DFT results

Q: What does PET-MAD-S 1.6 (machine-learned potential) give for YVIr2Sb2 (Pmn2_1, #31)?
A: The G_VRH is 46.89 GPa, the modulus of elasticity (Hill average) is 125.0 GPa, the Poisson's ratio νH in the Hill approximation is 0.333, the polycrystalline longitudinal sound velocity is 4.303 km s⁻¹, the polycrystalline transverse sound velocity is 2.152 km s⁻¹ and the elastic-constant Debye temperature TD is 260.6 K.

Task: estimate the EAM (force field) result for Co4Al3Ni (Immm, #71).
Answer: G_VRH 38.67 GPa, modulus of elasticity (Hill average) 106.3 GPa, Poisson's ratio νH in the Hill approximation 0.375, polycrystalline longitudinal sound velocity 5.594 km s⁻¹, polycrystalline transverse sound velocity 2.500 km s⁻¹ and elastic-constant Debye temperature TD 360.9 K

Q: What does EAM (force field) give for Fe2Pd3Ni3 (Pmmm, #47)?
A: The G_VRH is 48.45 GPa, the modulus of elasticity (Hill average) is 131.5 GPa, the Poisson's ratio νH in the Hill approximation is 0.357, the polycrystalline longitudinal sound velocity is 4.694 km s⁻¹, the polycrystalline transverse sound velocity is 2.216 km s⁻¹ and the elastic-constant Debye temperature TD is 317.6 K.

Task: estimate the MACE-MPA-0 (machine-learned potential) result for MnPd3Cu4 (Immm, #71).
Answer: G_VRH 50.09 GPa, modulus of elasticity (Hill average) 134.0 GPa, Poisson's ratio νH in the Hill approximation 0.338, polycrystalline longitudinal sound velocity 4.625 km s⁻¹, polycrystalline transverse sound velocity 2.291 km s⁻¹ and elastic-constant Debye temperature TD 320.2 K

Task: estimate the PET-MAD-S 1.6 (machine-learned potential) result for ilmenite-type zinc tin trioxide (R-3, #148).
Answer: G_VRH 53.39 GPa, modulus of elasticity (Hill average) 145.0 GPa, second-order elastic constant C11 310.9 GPa, second-order elastic constant C12 154.6 GPa, second-order elastic constant C13 99.32 GPa and second-order elastic constant C33 233.9 GPa

Q: What does MACE-MPA-0 (machine-learned potential) give for Nb3Ru5Co4 (Pmmm, #47)?
A: The G_VRH is 90.95 GPa, the modulus of elasticity (Hill average) is 242.9 GPa, the Poisson's ratio νH in the Hill approximation is 0.335, the polycrystalline longitudinal sound velocity is 5.975 km s⁻¹, the polycrystalline transverse sound velocity is 2.975 km s⁻¹ and the elastic-constant Debye temperature TD is 415.0 K.

Task: estimate the SevenNet-0 (machine-learned potential) result for SrFe2Se4 (I4/m).
Answer: G_VRH 7.92 GPa, modulus of elasticity (Hill average) 20.40 GPa, second-order elastic constant C11 31.93 GPa, second-order elastic constant C12 19.85 GPa, second-order elastic constant C13 0.04 GPa and second-order elastic constant C33 41.50 GPa

Q: What does SevenNet-0 (machine-learned potential) give for RbCuC2 (P4_2/mmc, #131)?
A: The G_VRH is 15.16 GPa, the modulus of elasticity (Hill average) is 38.94 GPa, the second-order elastic constant C11 is 168.4 GPa, the second-order elastic constant C12 is -1.41 GPa, the second-order elastic constant C13 is 5.45 GPa and the second-order elastic constant C33 is 20.81 GPa.

Task: estimate the PBEsol result for InGa2Al3P6 (R3, #146) (fixed InGa2Al3As6 cell).
Answer: G_VRH 41.11 GPa, modulus of elasticity (Hill average) 95.86 GPa, second-order elastic constant C11 107.9 GPa, second-order elastic constant C12 23.26 GPa and second-order elastic constant C13 12.36 GPa

Task: estimate the PBEsol result for B20 RuGe.
Answer: G_VRH 87.07 GPa, modulus of elasticity (Hill average) 227.7 GPa, second-order elastic constant C11 269.6 GPa, second-order elastic constant C12 161.3 GPa, second-order elastic constant C44 119.7 GPa and Poisson's ratio νH in the Hill approximation 0.308

Q: What does PET-OMAD-S (machine-learned potential) give for ordered Ba2Al0.5In0.5SnBi (Pm, #6)?
A: The G_VRH is 13.92 GPa, the modulus of elasticity (Hill average) is 35.28 GPa, the Poisson's ratio νH in the Hill approximation is 0.268, the polycrystalline longitudinal sound velocity is 2.685 km s⁻¹, the polycrystalline transverse sound velocity is 1.512 km s⁻¹ and the elastic-constant Debye temperature TD is 150.7 K.

Q: What does PBEsol give for Ga3Al3As2Sb4 (P3m1, #156)?
A: The G_VRH is 29.89 GPa, the modulus of elasticity (Hill average) is 76.12 GPa, the second-order elastic constant C11 is 97.38 GPa, the second-order elastic constant C12 is 38.63 GPa, the second-order elastic constant C13 is 27.42 GPa and the second-order elastic constant C33 is 122.5 GPa.